Calculated properties

Zn3SeTe2 (space group P3m1, No. 156), (11-20) face, 8.5-Å-thick slab by RPBE+D3 -> ionization energy 5.25 eV
Sb4SSeTe4 (space group Pm, No. 6), atomically thin sheet, 2L by r2SCAN+D4 (remark: doubtful) -> ionization energy 5.58 eV